First-principles data

formula & symmetry & case & method & energy relative to the unstrained structure [meV per atom] & applied uniaxial stress (σ > 0 for tension) [GPa] \\
\hline
SiC & P-6m2 & +0.5% uniaxial strain along [11-20] & DFT-LDA & 0.477 & 2.377 \\
TaVIr$_6$Al$_4$ & I4/mmm & +1.2% uniaxial strain along [001] & SevenNet-0 (machine-learned potential) & 0.577 & 1.132 \\